Calculated properties

- Ga4SnSb2Te [Fmm2]: hybrid DFT (HSE06) theoretical electronic band gap 0.42 eV
- La<sub>2</sub>RhSn<sub>4</sub> [Amm2], (010)-oriented surface, 4.6 Å thin film: hybrid DFT (HSE06) theoretical electronic band gap 0.00 eV
- MgCuP [P-62m], (10-10)-oriented surface, 10.9 Å thin film: hybrid DFT (HSE06) (remark: doubtful) theoretical electronic band gap 0.33 eV
- BeZn<sub>2</sub>Te<sub>3</sub> [Imm2], (100)-oriented surface, 6.3 Å thin film: HSE12 theoretical electronic band gap 2.53 eV
- Y5PtAu4 [P4/mmm]: vdW-DF3-opt2 theoretical electronic band gap 0.00 eV
- Ti<sub>2</sub>GeSi<sub>3</sub> [Pmm2], (110)-oriented surface, 6.7 Å thin film: hybrid DFT (HSE06) theoretical electronic band gap 0.00 eV
- TiS<sub>2</sub>I<sub>2</sub> [P-1], nanosheet, 2 monolayers: HSE06+D3 theoretical electronic band gap 1.75 eV
- GdCuO<sub>2</sub>, (11-20)-oriented slab, ~7 Å thick, indexed on the ordered crystal's axes, outermost Gd replaced by Ga: hybrid DFT (HSE06) theoretical electronic band gap 2.99 eV
- Mo3W3Si2 [R32]: WC theoretical electronic band gap 0.00 eV
- BaAuZn<sub>2</sub>Ga [Fmm2]: HISS theoretical electronic band gap 0.00 eV
- Ti5Sn, (100) film, about 8 Å thick, with Hf for the outermost Ti: BEEF-vdW theoretical electronic band gap 0.00 eV
- MoPt<sub>2</sub>Cu [P4/mmm], (110)-oriented surface, 3.9 Å thin film: HISS theoretical electronic band gap 0.00 eV